DFT results

- vacancy-compensated Tb-doped Pca2₁ HfO2, Tb on 18.8% of cation sites and vacancies on 4.69% of O sites, stress-free, one quasi-random Hf26Tb6O61 cell: r2SCAN+rVV10 (remark: the polar phase is strongly distorted) Tb effective coordination number 7.0, mean Tb bond length 2.325 Å, Hf effective coordination number 6.5, mean Hf bond length 2.123 Å, O effective coordination number 3.4, mean O bond length 2.147 Å